Calculated properties

Compound; Space group; System; Functional; Remark; Axial ⁹¹Zr hyperfine coupling b (A∥ = a + 2b) [MHz]
HfZrO4; No. 7; Co-for-Hf substitution (Co_Hf), polar orthorhombic phase, Hf and Zr in alternate (001) planes, charge 0, spin 5/2, about C1 symmetry, nucleus: Zr with 7 O at 2.05 to 2.29 Å, 3.65 Å from the atom with the most spin; PBEsol on HSE06 geometries; "hardly checked against measurements for such a metal; a lower, rearranged state exists; the isotropic part lacks core polarization"; -0.60